First-principles data

orthorhombic CaBa2S3 (Immm) by r2SCAN+rVV10 => bulk modulus K 50 GPa
α-LiUO2(PO4) (P-1) by DFT-r2SCAN => d_NN(P–O) 1.53 Å, d_NN(U–O) 1.77 Å, d_NN(Li–O) 1.93 Å
Sn2SeS (Pmn21) by r2SCAN+rVV10 => hole effective mass along a 0.22 mₑ, effective hole mass along the crystallographic c axis 0.32 mₑ, hole eff. mass (b direction) 22 mₑ
monoclinic BiBaSe3 (C2/m) by r2SCAN+rVV10 => E_f -1.1 eV/atom